PET-OMAD-S (machine-learned potential) predicts that ordered TiGe0.5Si1.5 [P4/mmm, #123] has an atomic volume of 14.4 A^3/atom.